First-principles data

dissociative ionization of gaseous GaF$_{2}$Br into GaFBr + F⁺ + 2 e⁻ by electron impact by PBE0-D3(BJ)//ωB97X-D3(BJ) (remark: not checked against measurements) => 0 K thermochemical threshold energy 22.37 eV
Cu(111) (clean surface), reaction Hthd → C11H19O2* + H* (by C-H scission; Hthd = 2,2,6,6-tetramethyl-3,5-heptanedione (enol)), A = 1.48 nm², P = 10 Pa by transition-state theory on r²SCAN+rVV10 (remark: this method missed its lab check on sticking probabilities; with estimated vibrations) => log10 of the frequency factor for reaction of the adsorbed molecule in s⁻¹ at 250 °C 13.2, log10(k/s⁻¹) from the adsorbed state at 250 °C 1.6
Ti(N(CH3)2)2(C2H5)Cl adsorbed on Al-terminated γ-TiAl(110) by rev-vdW-DF2 => q$_{Bader}$(ads) -1.55 e, change in work function due to adsorption of one adsorbate per 1.83 nm² -0.47 eV, highest harmonic wavenumber of the adsorbate 3058 cm^-1
Mo(110) with adsorbed SiH$_{2}$F$_{2}$ by detailed balance with unit sticking on rev-vdW-DF2 (remark: this method missed its lab check on binding energies; some starts fell apart, so it may be short-lived) => log10(k$_{des}$/s⁻¹) at 200 °C -5.4, log10(k$_{des}$/s⁻¹) at 300 °C -1.6, log10(k$_{des}$/s⁻¹) at 400 °C 1.1
H-terminated Si(111), reaction Si2H6(g) + H* → SiH3* + SiH4(g) (exchange with a surface group; the molecule's Si atom gives one of its own H atoms to the leaving group, and takes the surface's) at a surface Si atom, 1.15 nm² surface cell by rev-vdW-DF2//r²SCAN+rVV10 (remark: not checked against measurements; a higher saddle may lie on the way) => E$_{a}$ from the adsorbed state 1.63 eV, apparent activation energy (TS relative to the separated reactants) 1.40 eV, reverse activation barrier measured from the adsorbed final state 1.87 eV, maximum uphill energy along the full pathway through desorption, from any state to any later one 1.63 eV
diamond-cubic Ge (Fd-3m), B on Ge's site next to interstitial F, at the measured lattice, charge 0, atom: F with 1 B at 1.50 Å and 1 Ge at 1.97 Å, part of the defect by PBEsol ΔSCF on r²SCAN geometries (remark: such values missed their lab check, which had only other elements; one k-point can split like atoms by about 0.3 eV) => F 1s XPS chemical shift vs. interstitial F (q = -1) 3.96 eV
rutile O$_{2}$Ti, substitutional Sr impurity at the Ti site, using elemental reference phases for the atomic chemical potentials by HSE06 (remark: a hybrid suits this metal reservoir poorly; not checked against measurements) => defect formation energy at mid-gap 5.10 eV, energetically most favorable charge state, Fermi level halfway between VBM and CBM -2 e, charge-state 0 formation energy (E$_{F}$ at the VB maximum) 7.74 eV, charge-state -1 formation energy (E$_{F}$ at the VB maximum) 7.99 eV, charge-state -2 formation energy (E$_{F}$ at the VB maximum) 8.51 eV
aqueous conversion of [In(C4H4O6)(OH)(H2O)2] (distorted octahedral, singlet, ligand bound by 1 alcohol OH and 2 carboxyl O, protonated at alcohol O and coordinated alcohol O) to [In(C4H4O6)(OH)(H2O)3] (octahedral, singlet, ligand bound by 1 alcohol OH and 1 carboxyl O, protonated at alcohol O and coordinated alcohol O), balanced by liquid water; ligand, in any protonation state: L-tartrate by LC-ωPBE-D3(BJ)/SMD//B3LYP-D4 with no outer waters (remark: not checked against measurements) => standard-state Gibbs free energy change (25 °C) 14.9 kJ/mol
gas-phase dissociative electron attachment e⁻ + SiMe2(NMe2)2 → SiMe2(NMe2) + NMe2⁻ by r²SCAN-D4//ωB97X-D3(BJ) (remark: not checked against measurements) => 0 K thermochemical threshold energy 3.32 eV
aqueous-phase deprotonation step [Cu(C$_{5}$H$_{7}$O$_{2}$)(H$_{2}$O)] → [Cu(C$_{5}$H$_{7}$O$_{2}$)(OH)]⁻ + H⁺, ligand, in any protonation state: acetylacetonate by DLPNO-CCSD(T)/CBS//B3LYP-D4 plus ωB97M-V/SMD solvation with no outer waters and a literature proton hydration energy (remark: the same calculation in ωB97M-V/SMD missed its lab check; the method's mean absolute error on like measurements is 4.4 log units) => ionisation constant pKa at 25 °C 11.8
amorphous Si$_{3}$N$_{4}$ with NH$_{2}$ and NH surface densities of 4.3 and 4.3 nm⁻², respectively, Hf atom (bonded to 4 F, and to 2 N of the surface) of intact adsorbed HfF4, adsorbed at a surface density of 0.86 × 10¹⁴ per cm² by PBEsol ΔSCF on r²SCAN+rVV10 geometries (remark: not checked against measurements; one small patch, and a learned potential made the glass; the surface is metastable, as it has a lower form; less sure for a transition metal in a compound) => ΔBE(Hf 4f7/2) vs. gas-phase HfF$_{4}$ (reference Hf bonded to 4 F) -4.07 eV
the intermediate in the aqueous cleavage of the Ge-O bond of GeH2(SiH3)-OH (a cluster model of SiGe) by H3PO4, 3 further explicit waters, etchant at 1 mol/L, associative path; at this point: adduct by ωB97M-V/SMD//B3LYP-D4 => Wiberg bond order (WBO) of the germanium–oxygen bond to the leaving group 0.18, intrinsic atomic orbital partial charge on the central germanium atom 0.61 e, IAO charge q(O) of the leaving atom -0.76 e
a-HfO$_{2}$ (6.7 OH/nm²), reaction O-[C6H11]* + Hf(NMe2)4 → O-Hf(NMe2)3* + [C6H11]NMe2 (Hf(NMe2)4 = tetrakis(dimethylamido)hafnium) at a full inhibitor layer of 3-hexyne (bound by hexyne + H* → C6H11*; 2.5 per nm²), A = 1.19 nm², P = 10 Pa by transition-state theory on HSE06-D3(BJ)//r²SCAN+rVV10 (remark: not checked against measurements; an unconfirmed saddle; one patch of a glass that a learned potential made; with estimated vibrations) => Arrhenius activation energy at 250 °C, relative to the adsorbed state 1.74 eV, log10(k/s⁻¹) from the adsorbed state at 250 °C -7.7, log10 of the rate constant of the reverse reaction in s⁻¹ at 250 °C -1.9, log10 of the reactive uptake coefficient at 250 °C -20.4
substrate-free ZrO$_{2}$ film 5 cation layers thick, cut parallel to the (011) plane of the antipolar Pbca crystal, indexing cell: 10.1 × 5.3 × 5.1 Å, adsorbates: none by r²SCAN+rVV10 (remark: not checked against measurements; the k-mesh can miss a band edge) => bulk-referenced electron affinity (average of the two surfaces) 2.46 eV
monoclinic Ga$_{2}$O$_{3}$, oxygen–gallium divacancy (V$_\text{O}$–V$_\text{Ga}$), charge 0, spin 1/2, on the Ga site with 4 O at a mean 1.84 Å and the O site with 3 Ga at a mean 1.91 Å, about Cs symmetry, nucleus: O with 4 Ga at 1.89 to 2.14 Å, 2.71 Å from the atom with the most spin, mean of 2 alike by HSE06 => Fermi contact hyperfine coupling a$_{iso}$ of ¹⁷O -5.27 MHz, axial component of the ¹⁷O hyperfine tensor, (A∥ − A$_{iso}$)/2 -4.20 MHz, e²qQ/h for ¹⁷O -2.15 MHz, η$_{Q}$ 0.56, ∫(ρ↑ − ρ↓) dV over the atom's Voronoi cell 0.021 electrons, PAW-sphere s spin population of the atom 0.001 electrons
fluorinated wurtzite ZnO(0001), with 5.6 bridging F per nm², surface O atom (bonded to 4 Zn; 1.7 Å below the surface's top heavy atom; one of 6 alike) by r²SCAN ΔSCF on r²SCAN+rVV10 geometries (remark: its lab check passed, but had no case like this; the slab has an unscreened polarization field) => vacuum-referenced O 1s core-level binding energy calibrated against one experimental peak 535.98 eV, final-state (screening) contribution to the O 1s binding energy shift from the substrate line -0.01 eV